Relaxed structures from a DFT study of the reaction O-H* + ZnEt2 → O-ZnEt* + C2H6 (first ligand exchange) on hydroxylated rutile SnO2(110), with 4.7 terminal OH and 4.7 bridging OH per nm²

They can include metastable forms and reference structures, such as a clean host or a free molecule. Learned potentials proposed many of the starting structures, and made any amorphous part.

A slab (C4H34O108Sn48Zn), relaxed in r2SCAN+rVV10 with the first 90 atoms held:
195
Lattice="11.7086 0 0 4.0184 10.9974 0 0 0 32.5" pbc="T T F"
H 0.828 0.143 6.004
H 3.453 1.976 6.006
H 6.062 3.806 6
H 8.692 5.643 6.003
H 11.317 7.475 6.007
H 13.927 9.304 6.001
O 2.922 1.295 6.444
O 5.537 3.125 6.444
O 8.164 4.962 6.444
O 10.786 6.794 6.445
O 13.402 8.622 6.445
O 4.319 10.459 6.444
H 6.565 1.755 6.693
H 9.187 3.588 6.692
H 11.807 5.422 6.694
H 2.718 7.256 6.695
H 5.341 9.089 6.694
H 7.963 10.921 6.693
O 7.095 1.01 7.107
O 9.716 2.843 7.107
O 12.337 4.676 7.109
O 3.249 6.51 7.108
O 5.871 8.343 7.108
O 8.492 10.176 7.108
O 9.669 0.12 8.24
O 12.29 1.953 8.241
O 3.202 3.786 8.242
O 5.824 5.619 8.24
O 8.445 7.452 8.241
O 11.066 9.284 8.242
Sn 2.659 1.777 8.392
Sn 5.279 3.61 8.392
Sn 7.901 5.443 8.391
Sn 10.522 7.275 8.392
Sn 13.143 9.109 8.392
Sn 4.056 10.942 8.392
Sn 8.5 1.793 8.464
Sn 11.122 3.626 8.466
Sn 2.034 5.459 8.466
Sn 4.655 7.292 8.465
Sn 7.277 9.125 8.466
Sn 9.898 10.958 8.466
O 4.719 1.633 8.638
O 7.339 3.466 8.635
O 9.961 5.299 8.638
O 12.582 7.132 8.639
O 3.494 8.965 8.635
O 6.116 10.798 8.637
O 7.262 0.776 9.745
O 9.883 2.609 9.745
O 12.504 4.442 9.746
O 3.417 6.274 9.745
O 6.038 8.107 9.745
O 8.659 9.94 9.746
O 11.658 0.071 10.449
O 2.571 1.904 10.45
O 5.192 3.738 10.449
O 7.813 5.571 10.449
O 10.434 7.403 10.45
O 13.055 9.236 10.45
Sn 1.314 0.911 11.747
O 5.114 1.058 11.712
Sn 3.936 2.744 11.747
O 7.735 2.891 11.712
Sn 6.556 4.577 11.747
O 10.356 4.724 11.713
Sn 9.178 6.41 11.747
O 12.977 6.557 11.713
Sn 11.799 8.243 11.747
O 3.89 8.39 11.713
Sn 14.42 10.076 11.748
O 6.511 10.223 11.714
Sn 7.173 0.905 11.802
Sn 9.794 2.737 11.802
Sn 12.415 4.57 11.802
Sn 3.328 6.403 11.802
Sn 5.949 8.236 11.802
Sn 8.57 10.069 11.803
O 9.226 0.759 11.857
O 11.847 2.592 11.857
O 2.76 4.425 11.858
O 5.381 6.258 11.858
O 8.002 8.091 11.858
O 10.623 9.924 11.857
O 2.657 1.782 13.054
O 5.278 3.615 13.054
O 7.899 5.448 13.054
O 10.52 7.281 13.055
O 13.141 9.114 13.055
O 4.054 10.947 13.054
O 7.125 0.975 13.856
O 9.747 2.807 13.857
O 12.368 4.638 13.858
O 3.278 6.472 13.857
O 5.895 8.306 13.854
O 8.522 10.142 13.854
Sn 11.694 0.017 15.096
O 9.641 0.163 15.068
Sn 2.61 1.851 15.094
O 12.263 1.995 15.074
Sn 5.231 3.685 15.097
O 3.178 3.83 15.074
Sn 7.851 5.516 15.098
O 5.798 5.664 15.068
Sn 10.472 7.348 15.096
O 8.417 7.496 15.065
Sn 7.241 9.176 15.141
Sn 13.093 9.182 15.097
O 11.038 9.331 15.069
Sn 5.847 0.015 15.155
O 4.669 1.698 15.208
Sn 8.466 1.845 15.154
O 7.289 3.531 15.213
Sn 11.088 3.678 15.161
O 9.908 5.362 15.209
Sn 13.709 5.513 15.161
O 12.531 7.198 15.21
Sn 4.619 7.344 15.156
O 3.443 9.029 15.211
O 6.062 10.861 15.214
O 7.207 0.859 16.474
O 9.825 2.677 16.471
O 12.452 4.521 16.469
O 3.366 6.362 16.475
O 5.983 8.199 16.465
O 8.59 10.025 16.46
O 11.61 0.129 17.175
O 2.536 1.956 17.167
O 5.155 3.8 17.173
O 7.761 5.638 17.174
O 10.385 7.473 17.165
O 13.01 9.308 17.171
O 5.059 1.117 18.321
O 10.301 4.78 18.279
O 12.938 6.621 18.298
O 3.862 8.462 18.344
Sn 1.277 0.965 18.428
Sn 3.9 2.8 18.435
O 7.691 2.945 18.357
Sn 6.527 4.621 18.447
Sn 9.152 6.452 18.438
Sn 11.769 8.283 18.439
Sn 14.379 10.122 18.446
O 6.467 10.28 18.395
Sn 7.118 0.964 18.521
Sn 9.754 2.805 18.517
Sn 12.368 4.643 18.518
Sn 3.284 6.473 18.526
Sn 5.914 8.289 18.506
Sn 8.531 10.123 18.496
O 9.192 0.799 18.742
O 11.829 2.63 18.656
O 2.737 4.467 18.682
O 5.362 6.296 18.692
O 7.979 8.127 18.687
O 10.594 9.951 18.665
O 2.658 1.779 19.812
O 5.294 3.582 19.822
O 7.923 5.415 19.816
O 10.557 7.233 19.806
O 13.169 9.076 19.82
O 4.052 10.951 19.823
H 11.093 6.483 20.211
H 13.698 8.332 20.23
H 3.154 1.056 20.259
H 5.792 2.844 20.258
H 8.431 4.704 20.277
H 4.558 10.239 20.275
O 6.659 1.251 20.496
O 9.624 3.308 20.489
O 12.085 5.106 20.47
O 3.055 6.955 20.488
O 5.679 8.693 20.533
O 8.254 10.499 20.51
H 11.475 4.448 20.841
H 2.541 6.27 20.938
H 5.085 8.029 20.921
H 9.079 10.884 20.859
H 7.429 1.209 21.071
H 9.565 2.547 21.074
H 8.971 7.307 21.788
Zn 6.951 9.637 21.886
H 1.338 0.724 21.978
H 7.445 6.568 22.261
C 8.291 7.153 22.631
C 1.941 0.225 22.738
H 3.617 1.609 22.653
C 7.854 8.46 23.251
C 2.945 1.153 23.384
H 8.827 6.517 23.352
H 5.301 10.739 23.462
H 8.697 9.057 23.613
H 2.442 1.98 23.904
H 3.561 0.638 24.125
H 7.142 8.329 24.069

A slab (C4H34O108Sn48Zn, net moment 2 μB), relaxed in r2SCAN+rVV10 with the first 90 atoms held:
195
Lattice="11.7086 0 0 4.0184 10.9974 0 0 0 32.5" pbc="T T F"
H 0.828 0.143 6.004
H 3.453 1.976 6.006
H 6.062 3.806 6
H 8.692 5.643 6.003
H 11.317 7.475 6.007
H 13.927 9.304 6.001
O 2.922 1.295 6.444
O 5.537 3.125 6.444
O 8.164 4.962 6.444
O 10.786 6.794 6.445
O 13.402 8.622 6.445
O 4.319 10.459 6.444
H 6.565 1.755 6.693
H 9.187 3.588 6.692
H 11.807 5.422 6.694
H 2.718 7.256 6.695
H 5.341 9.089 6.694
H 7.963 10.921 6.693
O 7.095 1.01 7.107
O 9.716 2.843 7.107
O 12.337 4.676 7.109
O 3.249 6.51 7.108
O 5.871 8.343 7.108
O 8.492 10.176 7.108
O 9.669 0.12 8.24
O 12.29 1.953 8.241
O 3.202 3.786 8.242
O 5.824 5.619 8.24
O 8.445 7.452 8.241
O 11.066 9.284 8.242
Sn 2.659 1.777 8.392
Sn 5.279 3.61 8.392
Sn 7.901 5.443 8.391
Sn 10.522 7.275 8.392
Sn 13.143 9.109 8.392
Sn 4.056 10.942 8.392
Sn 8.5 1.793 8.464
Sn 11.122 3.626 8.466
Sn 2.034 5.459 8.466
Sn 4.655 7.292 8.465
Sn 7.277 9.125 8.466
Sn 9.898 10.958 8.466
O 4.719 1.633 8.638
O 7.339 3.466 8.635
O 9.961 5.299 8.638
O 12.582 7.132 8.639
O 3.494 8.965 8.635
O 6.116 10.798 8.637
O 7.262 0.776 9.745
O 9.883 2.609 9.745
O 12.504 4.442 9.746
O 3.417 6.274 9.745
O 6.038 8.107 9.745
O 8.659 9.94 9.746
O 11.658 0.071 10.449
O 2.571 1.904 10.45
O 5.192 3.738 10.449
O 7.813 5.571 10.449
O 10.434 7.403 10.45
O 13.055 9.236 10.45
Sn 1.314 0.911 11.747
O 5.114 1.058 11.712
Sn 3.936 2.744 11.747
O 7.735 2.891 11.712
Sn 6.556 4.577 11.747
O 10.356 4.724 11.713
Sn 9.178 6.41 11.747
O 12.977 6.557 11.713
Sn 11.799 8.243 11.747
O 3.89 8.39 11.713
Sn 14.42 10.076 11.748
O 6.511 10.223 11.714
Sn 7.173 0.905 11.802
Sn 9.794 2.737 11.802
Sn 12.415 4.57 11.802
Sn 3.328 6.403 11.802
Sn 5.949 8.236 11.802
Sn 8.57 10.069 11.803
O 9.226 0.759 11.857
O 11.847 2.592 11.857
O 2.76 4.425 11.858
O 5.381 6.258 11.858
O 8.002 8.091 11.858
O 10.623 9.924 11.857
O 2.657 1.782 13.054
O 5.278 3.615 13.054
O 7.899 5.448 13.054
O 10.52 7.281 13.055
O 13.141 9.114 13.055
O 4.054 10.947 13.054
O 7.127 0.976 13.859
O 9.748 2.807 13.861
O 12.368 4.638 13.862
O 3.276 6.47 13.86
O 5.893 8.305 13.853
O 8.524 10.145 13.853
Sn 11.694 0.017 15.096
O 9.641 0.163 15.078
Sn 2.61 1.85 15.094
O 12.264 1.995 15.085
Sn 5.232 3.684 15.097
O 3.178 3.83 15.086
Sn 7.851 5.516 15.098
O 5.797 5.665 15.076
Sn 10.472 7.348 15.096
O 8.416 7.497 15.071
Sn 7.241 9.176 15.13
Sn 13.093 9.181 15.097
O 11.038 9.331 15.077
Sn 5.849 0.017 15.152
O 4.669 1.698 15.216
Sn 8.467 1.846 15.157
O 7.289 3.531 15.222
Sn 11.088 3.678 15.164
O 9.908 5.363 15.217
Sn 13.708 5.512 15.165
O 12.53 7.198 15.219
Sn 4.617 7.342 15.153
O 3.443 9.029 15.219
O 6.063 10.861 15.221
O 7.203 0.862 16.484
O 9.824 2.677 16.48
O 12.453 4.521 16.479
O 3.366 6.366 16.484
O 5.984 8.202 16.462
O 8.587 10.026 16.457
O 11.612 0.125 17.184
O 2.539 1.952 17.176
O 5.157 3.799 17.181
O 7.76 5.64 17.18
O 10.383 7.475 17.171
O 13.012 9.306 17.18
O 5.052 1.113 18.347
O 10.301 4.779 18.289
O 12.94 6.623 18.318
Sn 1.276 0.967 18.432
Sn 3.899 2.804 18.44
O 7.689 2.943 18.379
Sn 9.154 6.449 18.439
Sn 11.768 8.282 18.445
O 3.869 8.468 18.373
O 6.468 10.278 18.425
Sn 7.116 0.962 18.529
Sn 9.754 2.805 18.524
Sn 6.527 4.621 18.452
Sn 12.368 4.643 18.526
Sn 3.286 6.474 18.534
Sn 5.918 8.284 18.491
Sn 8.534 10.118 18.479
Sn 14.376 10.125 18.451
O 11.83 2.629 18.674
O 2.737 4.469 18.699
O 5.366 6.299 18.702
O 7.979 8.126 18.704
O 10.591 9.948 18.673
O 9.19 0.799 18.762
O 2.662 1.773 19.832
O 5.292 3.583 19.834
O 7.924 5.417 19.828
O 10.554 7.232 19.819
O 13.167 9.077 19.831
O 4.057 10.947 19.843
H 3.182 1.046 20.239
H 11.094 6.477 20.214
H 13.697 8.334 20.238
H 5.789 2.845 20.266
H 8.437 4.698 20.276
H 4.558 10.212 20.256
O 6.65 1.227 20.514
O 9.624 3.315 20.5
O 12.074 5.101 20.482
O 3.07 6.954 20.504
O 8.277 10.462 20.522
O 5.711 8.663 20.551
H 11.449 4.447 20.834
H 5.095 8.011 20.927
H 9.1 10.866 20.858
H 2.557 6.266 20.95
H 7.425 1.173 21.082
H 9.534 2.551 21.078
Zn 7.057 9.492 21.803
H 9.05 7.235 21.873
H 1.526 0.476 22.071
H 7.509 6.51 22.313
H 3.803 1.388 22.698
C 8.346 7.096 22.695
C 2.116 0.041 22.88
C 7.901 8.413 23.292
C 3.153 0.958 23.463
H 8.854 6.48 23.451
H 8.727 9.042 23.631
H 5.507 10.529 23.608
H 2.677 1.802 23.979
H 7.166 8.313 24.089
H 3.781 0.448 24.197

A slab (C4H34O108Sn48Zn), relaxed in r2SCAN+rVV10 with the first 90 atoms held:
195
Lattice="11.7086 0 0 4.0184 10.9974 0 0 0 32.5" pbc="T T F"
H 0.828 0.143 6.003
H 3.453 1.976 6.006
H 6.062 3.806 6
H 8.692 5.643 6.003
H 11.317 7.475 6.007
H 13.927 9.304 6.001
O 2.922 1.295 6.444
O 5.537 3.125 6.444
O 8.164 4.962 6.444
O 10.786 6.794 6.445
O 13.402 8.622 6.445
O 4.319 10.459 6.444
H 6.565 1.755 6.693
H 9.187 3.588 6.692
H 11.807 5.422 6.694
H 2.718 7.256 6.695
H 5.341 9.089 6.694
H 7.963 10.921 6.693
O 7.095 1.01 7.107
O 9.716 2.843 7.107
O 12.337 4.676 7.109
O 3.249 6.51 7.108
O 5.871 8.343 7.108
O 8.492 10.176 7.108
O 9.669 0.12 8.24
O 12.29 1.953 8.241
O 3.202 3.786 8.242
O 5.824 5.618 8.24
O 8.445 7.452 8.241
O 11.066 9.284 8.242
Sn 2.659 1.777 8.392
Sn 5.279 3.61 8.392
Sn 7.901 5.443 8.391
Sn 10.522 7.275 8.392
Sn 13.143 9.109 8.392
Sn 4.056 10.942 8.392
Sn 8.5 1.793 8.464
Sn 11.122 3.626 8.466
Sn 2.034 5.459 8.466
Sn 4.655 7.292 8.465
Sn 7.277 9.125 8.466
Sn 9.898 10.958 8.466
O 4.719 1.633 8.638
O 7.339 3.466 8.635
O 9.961 5.299 8.638
O 12.582 7.132 8.638
O 3.494 8.965 8.635
O 6.116 10.798 8.637
O 7.262 0.776 9.745
O 9.883 2.609 9.745
O 12.504 4.442 9.746
O 3.417 6.274 9.746
O 6.038 8.107 9.745
O 8.659 9.94 9.746
O 11.658 0.071 10.449
O 5.192 3.738 10.449
O 7.813 5.57 10.449
O 2.571 1.904 10.45
O 10.434 7.403 10.45
O 13.056 9.236 10.45
Sn 1.314 0.911 11.747
O 5.114 1.058 11.712
Sn 3.936 2.744 11.747
O 7.735 2.891 11.712
Sn 6.556 4.577 11.747
O 10.356 4.724 11.713
Sn 9.178 6.41 11.747
O 12.977 6.557 11.713
Sn 11.799 8.243 11.747
O 3.89 8.39 11.713
Sn 14.42 10.076 11.748
O 6.511 10.223 11.714
Sn 7.173 0.904 11.802
Sn 9.794 2.737 11.802
Sn 12.415 4.57 11.802
Sn 3.328 6.403 11.802
Sn 5.949 8.236 11.802
Sn 8.57 10.069 11.802
O 9.226 0.759 11.857
O 11.847 2.592 11.857
O 2.76 4.425 11.858
O 5.381 6.258 11.858
O 8.002 8.091 11.858
O 10.623 9.924 11.857
O 2.657 1.782 13.054
O 5.278 3.615 13.054
O 7.899 5.448 13.054
O 10.52 7.28 13.054
O 13.141 9.114 13.054
O 4.054 10.947 13.054
O 7.122 0.975 13.848
O 9.744 2.809 13.848
O 12.363 4.641 13.848
O 3.279 6.476 13.847
O 5.899 8.309 13.848
O 8.521 10.14 13.849
O 9.644 0.165 15.046
O 12.263 1.997 15.044
O 3.174 3.83 15.044
O 5.798 5.665 15.045
O 8.417 7.496 15.043
O 11.038 9.33 15.045
Sn 11.696 0.02 15.102
Sn 2.607 1.852 15.1
Sn 5.228 3.686 15.098
Sn 7.85 5.518 15.1
Sn 10.47 7.352 15.098
Sn 13.092 9.185 15.098
Sn 5.843 0.013 15.159
O 4.665 1.698 15.186
Sn 8.466 1.846 15.154
O 7.288 3.532 15.19
Sn 11.087 3.679 15.157
O 9.909 5.364 15.19
Sn 13.707 5.511 15.151
O 12.529 7.198 15.188
Sn 4.623 7.346 15.156
O 3.444 9.031 15.19
Sn 7.243 9.177 15.154
O 6.063 10.863 15.195
O 3.362 6.352 16.445
O 7.214 0.849 16.452
O 9.833 2.681 16.453
O 12.454 4.516 16.454
O 5.988 8.187 16.457
O 8.6 10.015 16.457
O 5.139 3.811 17.149
O 11.613 0.146 17.164
O 2.516 1.973 17.157
O 7.764 5.648 17.16
O 10.381 7.48 17.152
O 13.007 9.31 17.152
O 5.062 1.122 18.236
O 7.687 2.956 18.26
O 10.304 4.784 18.26
O 12.93 6.619 18.262
O 3.842 8.457 18.261
O 6.458 10.277 18.317
Sn 1.283 0.962 18.446
Sn 3.903 2.792 18.43
Sn 6.523 4.622 18.431
Sn 9.15 6.46 18.435
Sn 11.768 8.293 18.43
Sn 14.385 10.125 18.434
Sn 7.12 0.978 18.509
Sn 9.743 2.81 18.51
Sn 12.365 4.642 18.513
Sn 3.275 6.475 18.496
Sn 5.901 8.298 18.518
Sn 8.523 10.146 18.516
O 5.349 6.287 18.628
O 9.201 0.803 18.663
O 11.819 2.632 18.668
O 2.735 4.47 18.664
O 7.98 8.137 18.68
O 10.599 9.964 18.652
O 2.686 1.752 19.795
O 5.309 3.566 19.777
O 7.927 5.419 19.804
O 10.568 7.231 19.778
O 13.166 9.081 19.789
O 4.08 10.907 19.807
H 3.219 1.014 20.221
H 5.84 2.827 20.206
H 8.459 4.667 20.213
H 11.097 6.487 20.204
H 13.696 8.336 20.206
H 4.594 10.18 20.245
O 3.042 7.02 20.436
O 8.324 10.722 20.447
O 6.851 1.462 20.451
O 9.473 3.309 20.457
O 12.093 5.125 20.457
O 5.599 8.602 20.503
H 4.868 8.012 20.765
H 6.276 0.801 20.867
H 8.952 2.63 20.91
H 11.557 4.448 20.895
H 2.644 6.319 20.97
H 8.066 10.003 21.04
H 9.049 8.359 21.346
H 5.054 5.606 21.35
Zn 6.99 7.062 22.087
H 6.867 3.998 22.167
C 5.566 5.757 22.303
C 8.653 8.042 22.315
H 9.928 6.269 22.456
C 6.093 4.412 22.82
H 5.302 3.655 22.89
H 8.476 8.953 22.902
H 4.809 6.15 22.992
C 9.726 7.191 23.01
H 10.681 7.72 23.107
H 6.539 4.503 23.814
H 9.419 6.891 24.015

A slab (H24O108Sn48), relaxed in r2SCAN+rVV10 with the first 90 atoms held:
180
Lattice="11.7086 0 0 4.0184 10.9974 0 0 0 32.5" pbc="T T F"
H 0.828 0.143 6.003
H 3.453 1.976 6.006
H 6.062 3.806 6
H 8.692 5.643 6.003
H 11.317 7.475 6.007
H 13.927 9.304 6.001
O 2.922 1.295 6.444
O 5.537 3.125 6.444
O 8.164 4.962 6.444
O 10.786 6.794 6.445
O 13.402 8.622 6.445
O 4.319 10.459 6.444
H 6.565 1.755 6.693
H 9.187 3.588 6.692
H 11.807 5.422 6.694
H 2.718 7.256 6.695
H 5.341 9.089 6.694
H 7.963 10.921 6.693
O 7.095 1.01 7.107
O 9.716 2.843 7.107
O 12.337 4.676 7.109
O 3.249 6.51 7.108
O 5.871 8.343 7.108
O 8.492 10.176 7.108
O 9.669 0.12 8.24
O 12.29 1.953 8.241
O 3.202 3.786 8.242
O 5.824 5.618 8.24
O 8.445 7.452 8.241
O 11.066 9.284 8.242
Sn 2.659 1.777 8.392
Sn 5.279 3.61 8.392
Sn 7.901 5.443 8.391
Sn 10.522 7.275 8.392
Sn 13.143 9.109 8.392
Sn 4.056 10.942 8.392
Sn 8.5 1.793 8.464
Sn 11.122 3.626 8.466
Sn 2.034 5.459 8.466
Sn 4.655 7.292 8.465
Sn 7.277 9.125 8.466
Sn 9.898 10.958 8.466
O 4.719 1.633 8.638
O 7.339 3.466 8.635
O 9.961 5.299 8.638
O 12.582 7.132 8.638
O 3.494 8.965 8.635
O 6.116 10.798 8.637
O 7.262 0.776 9.745
O 9.883 2.609 9.745
O 12.504 4.442 9.746
O 3.417 6.274 9.746
O 6.038 8.107 9.745
O 8.659 9.94 9.746
O 11.658 0.071 10.449
O 5.192 3.738 10.449
O 7.813 5.57 10.449
O 2.571 1.904 10.45
O 10.434 7.403 10.45
O 13.056 9.236 10.45
Sn 1.314 0.911 11.747
O 5.114 1.058 11.712
Sn 3.936 2.744 11.747
O 7.735 2.891 11.712
Sn 6.556 4.577 11.747
O 10.356 4.724 11.713
Sn 9.178 6.41 11.747
O 12.977 6.557 11.713
Sn 11.799 8.243 11.747
O 3.89 8.39 11.713
Sn 14.42 10.076 11.748
O 6.511 10.223 11.714
Sn 7.173 0.904 11.802
Sn 9.794 2.737 11.802
Sn 12.415 4.57 11.802
Sn 3.328 6.403 11.802
Sn 5.949 8.236 11.802
Sn 8.57 10.069 11.802
O 9.226 0.759 11.857
O 11.847 2.592 11.857
O 2.76 4.425 11.858
O 5.381 6.258 11.858
O 8.002 8.091 11.858
O 10.623 9.924 11.857
O 2.657 1.782 13.054
O 5.278 3.615 13.054
O 7.899 5.448 13.054
O 10.52 7.28 13.054
O 13.141 9.114 13.054
O 4.054 10.947 13.054
O 7.123 0.976 13.848
O 9.744 2.809 13.848
O 12.365 4.642 13.848
O 3.278 6.475 13.848
O 5.899 8.308 13.848
O 8.52 10.141 13.848
O 9.642 0.165 15.044
O 12.263 1.998 15.044
O 3.175 3.831 15.044
O 5.796 5.664 15.044
O 8.418 7.497 15.044
O 11.039 9.329 15.044
Sn 11.695 0.02 15.1
Sn 2.607 1.853 15.1
Sn 5.228 3.686 15.1
Sn 7.849 5.519 15.1
Sn 10.471 7.351 15.1
Sn 13.092 9.184 15.1
Sn 5.845 0.013 15.154
O 4.666 1.699 15.19
Sn 8.466 1.846 15.154
O 7.287 3.532 15.19
Sn 11.087 3.679 15.154
O 9.908 5.365 15.19
Sn 13.708 5.512 15.154
O 12.53 7.198 15.19
Sn 4.621 7.345 15.154
O 3.442 9.031 15.189
Sn 7.242 9.178 15.154
O 6.063 10.863 15.19
O 7.21 0.851 16.452
O 9.832 2.684 16.452
O 12.453 4.517 16.452
O 3.366 6.35 16.452
O 5.987 8.183 16.452
O 8.608 10.016 16.452
O 11.606 0.145 17.156
O 2.519 1.978 17.156
O 5.14 3.812 17.157
O 7.761 5.644 17.156
O 10.382 7.477 17.156
O 13.003 9.31 17.156
O 5.073 1.127 18.265
O 7.694 2.96 18.265
O 10.316 4.793 18.264
O 12.937 6.626 18.265
O 3.849 8.459 18.265
O 6.471 10.292 18.265
Sn 1.279 0.959 18.436
Sn 3.9 2.792 18.436
Sn 6.521 4.625 18.436
Sn 9.143 6.457 18.436
Sn 11.764 8.29 18.436
Sn 14.385 10.123 18.436
Sn 7.123 0.976 18.509
Sn 9.744 2.809 18.509
Sn 12.365 4.642 18.509
Sn 3.278 6.475 18.509
Sn 5.899 8.308 18.509
Sn 8.52 10.14 18.509
O 9.196 0.798 18.66
O 11.817 2.631 18.66
O 2.73 4.464 18.661
O 5.351 6.297 18.661
O 7.972 8.129 18.66
O 10.593 9.962 18.66
O 2.683 1.74 19.794
O 5.304 3.573 19.794
O 7.925 5.405 19.794
O 10.546 7.239 19.794
O 13.168 9.071 19.794
O 4.08 10.904 19.794
H 3.201 0.986 20.207
H 5.822 2.819 20.207
H 8.444 4.651 20.206
H 11.065 6.484 20.207
H 13.686 8.317 20.207
H 4.599 10.148 20.205
O 6.758 1.386 20.458
O 9.381 3.219 20.457
O 12.001 5.05 20.457
O 2.914 6.885 20.458
O 5.535 8.719 20.458
O 8.155 10.55 20.458
H 7.579 1.648 20.899
H 10.202 3.483 20.897
H 12.821 5.312 20.899
H 3.734 7.149 20.898
H 6.355 8.988 20.897
H 8.975 10.813 20.899

A slab (C2H28O108Sn48Zn), relaxed in r2SCAN+rVV10 with the first 90 atoms held:
187
Lattice="11.7086 0 0 4.0184 10.9974 0 0 0 32.5" pbc="T T F"
H 0.828 0.143 6.004
H 3.453 1.976 6.006
H 6.062 3.806 6
H 8.692 5.643 6.003
H 11.317 7.475 6.007
H 13.927 9.304 6.001
O 2.922 1.295 6.444
O 5.537 3.125 6.444
O 8.164 4.962 6.444
O 10.786 6.794 6.445
O 13.402 8.622 6.445
O 4.319 10.459 6.444
H 6.565 1.755 6.693
H 9.187 3.588 6.692
H 11.807 5.422 6.694
H 2.718 7.256 6.695
H 5.341 9.089 6.694
H 7.963 10.921 6.693
O 7.095 1.01 7.107
O 9.716 2.843 7.107
O 12.337 4.676 7.109
O 3.249 6.51 7.108
O 5.871 8.343 7.108
O 8.492 10.176 7.108
O 9.669 0.12 8.24
O 12.29 1.953 8.241
O 3.202 3.786 8.242
O 5.824 5.619 8.24
O 8.445 7.452 8.241
O 11.066 9.284 8.242
Sn 2.659 1.777 8.392
Sn 5.279 3.61 8.392
Sn 7.901 5.443 8.391
Sn 10.522 7.275 8.392
Sn 13.143 9.109 8.392
Sn 4.056 10.942 8.392
Sn 8.5 1.793 8.464
Sn 11.122 3.626 8.466
Sn 2.034 5.459 8.466
Sn 4.655 7.292 8.465
Sn 7.277 9.125 8.466
Sn 9.898 10.958 8.466
O 4.719 1.633 8.638
O 7.339 3.466 8.635
O 9.961 5.299 8.638
O 12.582 7.132 8.639
O 3.494 8.965 8.635
O 6.116 10.798 8.637
O 7.262 0.776 9.745
O 9.883 2.609 9.745
O 12.504 4.442 9.746
O 3.417 6.274 9.745
O 6.038 8.107 9.745
O 8.659 9.94 9.746
O 11.658 0.071 10.449
O 2.571 1.904 10.45
O 5.192 3.738 10.449
O 7.813 5.571 10.449
O 10.434 7.403 10.45
O 13.055 9.236 10.45
Sn 1.314 0.911 11.747
O 5.114 1.058 11.712
Sn 3.936 2.744 11.747
O 7.735 2.891 11.712
Sn 6.556 4.577 11.747
O 10.356 4.724 11.713
Sn 9.178 6.41 11.747
O 12.977 6.557 11.713
Sn 11.799 8.243 11.747
O 3.89 8.39 11.713
Sn 14.42 10.076 11.748
O 6.511 10.223 11.714
Sn 7.173 0.905 11.802
Sn 9.794 2.737 11.802
Sn 12.415 4.57 11.802
Sn 3.328 6.403 11.802
Sn 5.949 8.236 11.802
Sn 8.57 10.069 11.803
O 9.226 0.759 11.857
O 11.847 2.592 11.857
O 2.76 4.425 11.858
O 5.381 6.258 11.858
O 8.002 8.091 11.858
O 10.623 9.924 11.857
O 2.657 1.782 13.054
O 5.278 3.615 13.054
O 7.899 5.448 13.054
O 10.52 7.281 13.055
O 13.141 9.114 13.055
O 4.054 10.947 13.054
O 7.129 0.973 13.848
O 9.741 2.809 13.848
O 12.365 4.643 13.848
O 3.276 6.476 13.848
O 5.901 8.301 13.847
O 8.523 10.136 13.846
O 12.26 1.998 15.038
O 3.177 3.833 15.041
O 8.418 7.497 15.05
O 11.041 9.33 15.047
Sn 5.848 0.013 15.146
Sn 11.698 0.021 15.107
O 9.643 0.165 15.059
Sn 2.607 1.851 15.094
Sn 5.226 3.681 15.104
Sn 7.849 5.516 15.099
O 5.794 5.66 15.055
Sn 10.472 7.35 15.1
Sn 7.242 9.177 15.149
Sn 13.095 9.183 15.101
O 4.67 1.695 15.184
Sn 8.465 1.846 15.158
O 7.285 3.53 15.192
Sn 11.087 3.678 15.154
O 9.908 5.365 15.19
Sn 13.709 5.511 15.156
O 12.531 7.198 15.191
Sn 4.62 7.344 15.151
O 3.444 9.032 15.194
O 6.065 10.859 15.177
O 5.985 8.185 16.448
O 8.608 10.025 16.448
O 7.197 0.854 16.46
O 9.824 2.689 16.452
O 12.451 4.518 16.452
O 3.363 6.36 16.453
O 2.531 1.962 17.13
O 11.637 0.143 17.17
O 5.137 3.78 17.169
O 7.762 5.632 17.154
O 10.386 7.481 17.156
O 13.011 9.308 17.16
O 7.676 2.944 18.276
O 10.308 4.787 18.264
O 12.925 6.62 18.272
O 3.851 8.455 18.287
O 6.476 10.274 18.289
O 5.064 1.098 18.376
Sn 6.519 4.619 18.432
Sn 9.149 6.45 18.43
Sn 11.771 8.288 18.439
Sn 14.4 10.13 18.432
Sn 1.31 0.976 18.467
Sn 7.132 0.967 18.518
Sn 3.871 2.785 18.45
Sn 9.744 2.81 18.508
Sn 12.37 4.635 18.512
Sn 3.276 6.48 18.512
Sn 5.906 8.299 18.501
Sn 8.523 10.124 18.496
O 11.807 2.636 18.648
O 2.736 4.488 18.645
O 7.982 8.118 18.638
O 9.208 0.798 18.65
O 5.356 6.296 18.657
O 10.597 9.959 18.681
O 2.668 1.782 19.756
O 5.302 3.585 19.808
O 7.927 5.405 19.79
O 10.55 7.238 19.795
O 13.178 9.081 19.796
O 4.088 10.906 19.81
H 5.824 2.866 20.249
H 8.459 4.658 20.201
H 11.079 6.491 20.207
H 13.706 8.337 20.212
H 4.612 10.165 20.221
O 6.949 1.45 20.484
O 9.473 3.287 20.458
O 12.102 5.116 20.461
O 3.024 6.955 20.465
O 5.712 8.767 20.47
O 8.255 10.306 20.541
H 7.632 9.604 20.805
H 8.905 2.616 20.867
H 11.566 4.436 20.894
H 2.498 6.27 20.904
H 5.208 8.08 20.928
H 6.714 0.688 21.028
Zn 3.635 1.026 21.296
H 3.909 4.029 22.049
H 2.284 3.51 22.463
C 3.327 3.476 22.789
C 3.829 2.037 22.939
H 4.879 2.019 23.246
H 3.274 1.511 23.722
H 3.393 4.023 23.735
